Calculated properties

When the reaction O-SiHMe2* + H2O → O-SiMe2(OH)* + H2 (co-reactant's ligand exchange; following O-H* + SiH2Me2 → O-SiHMe2* + H2; the grafted Si is bonded to one O of the surface) on low-cristobalite SiO$_2$(101) carrying 4.9 single (Q³) SiOH groups per 100 Å² (slab area 1.63 nm² per cell) is calculated with transition-state theory on r²SCAN+rVV10 (remark: this method missed its lab check on barriers), the log10(k$_f$/s⁻¹) at 300 °C starting from the adsorbed pre-reaction complex is -1.6 and the log10(k$_f$/s⁻¹) at 400 °C starting from the adsorbed pre-reaction complex is 0.1.